Simulation summary

[r2SCAN+rVV10] a shorted capacitor of tetragonal (P4mm) BaTiO3 (001) between SrO-ended SrRuO3(001) electrodes, 25 cation planes thick, ending in TiO2, cubic perovskite SrRuO3 strained to fit the film, abrupt single-domain model (remark: not checked against measurements): relative change in out-of-plane lattice spacing from bulk to film center at the same in-plane lattice = -0.6 %, bulk ⟨Δz⟩ (mean out-of-plane polar cation–anion offset) = 0.14 Å
[r2SCAN+rVV10] Pt(001)/P4mm-BaTiO3(001)/Pt(001) junction in short circuit, 17 cation planes thick, ending in TiO2, fcc Pt strained to fit the film, abrupt single-domain model (remark: not checked against measurements): relative change in out-of-plane lattice spacing from bulk to film center at the same in-plane lattice = -0.7 %, bulk ⟨Δz⟩ (mean out-of-plane polar cation–anion offset) = 0.14 Å
[r2SCAN+rVV10] short-circuited SrNbO3/KNbO3/SrNbO3 (001) capacitor with a tetragonal P4mm film and SrO-terminated electrodes, monodomain ferroelectric of 17 cation planes with NbO2 terminations, cubic-perovskite-type SrNbO3 epitaxially strained to it, atomically sharp interfaces (remark: not checked against measurements): relative change in out-of-plane lattice spacing from bulk to film center at the same in-plane lattice = -0.8 %, bulk ⟨Δz⟩ (mean out-of-plane polar cation–anion offset) = 0.14 Å
[r2SCAN+rVV10] FE PbTiO3 (tetragonal, P4mm, (001) orientation) contacted on both sides by TiN(001) electrodes shorted together, 17 cation planes thick, ending in PbO, rock-salt TiN strained to fit the film, abrupt single-domain model (remark: not checked against measurements; the electrode is strained by up to 8.1%): relative change in out-of-plane lattice spacing from bulk to film center at the same in-plane lattice = 0.1 %